Calculations on a Si dangling bond with three Si back-bonds near the SiO₂/Si₀.₇₅Ge₀.₂₅(001) interface, the Si₀.₇₅Ge₀.₂₅ strained to Si (0.8 Å into the Si0.75Ge0.25 from interface 2, total charge 0, reaction: Si-F → bare Si + F in a nearby bond) with HSE06 + transition-state theory with a kT/h prefactor (remark: one path at one site in one model; the bonds that change differ from those named; not checked against measurements) yield a log₁₀ of the forward reaction rate constant, s⁻¹, at 125 °C of -19.5 and a log₁₀ of the forward reaction rate constant, s⁻¹, at 400 °C of -6.0.